Computed values

| formula | space group | case | theory | remark | quadrupole coupling eQVzz/h of ⁶⁹Ga [MHz] | net spin on the atom (in its Voronoi cell) [electrons] |
|---|---|---|---|---|---|---|
| wurtzite GaN | P63mc | Be on Ga's site next to Fe on Ga's site, charge 0, spin 3, about C1 symmetry, nucleus: Ga with 4 N at 1.95 Å, 3.17 Å from the atom with the most spin | DD-PBE0 on HSE06 geometries | a state with opposed spins is lower; not HSE06's ground state | 3.27 | 0.009 |